Calculated properties

When Ag2 Ba3 Mg1 (No. 123) is calculated with MN15-L, the DOS within ~0.4 eV of E$_F$ is 0.997 states/eV per atom.